First-principles data

crystal, space group, method, remark, formation energy [eV per atom]
AlNiPt, I4mm, BLYP, -, -0.64
TaWSi4, P4/mmm, LDA, doubtful: it includes the strain energy of another functional's geometry, -0.47